r2SCAN predicts that BaSi(BO3)2 (space group R-3) has a calculated minimum direct band gap of 5.53 eV. HSE06 predicts that YAlO3 (space group #62) has a calculated bandgap of 7.36 eV. r²SCAN+U gives BiMnF8 (space group #65) a net spin moment of 0.00 μB per atom. r²SCAN+rVV10 predicts that PdIF (space group Pca21) has a net spin moment of 0.00 μB per atom. r2SCAN predicts that Mn3Ru3AlAs2 (space group #189) has a net spin moment of 1.40 μB per atom. PBE gives LiMgCu2P2 (space group P-3m1) a volume of 14.3 Å3/atom. BEEF-vdW gives ZnBe2N2 (space group Immm) a net spin moment of 0.00 μB per atom. r2SCAN gives Zr6CoSb2 (space group #189) a formation energy per atom of -0.61 eV/atom.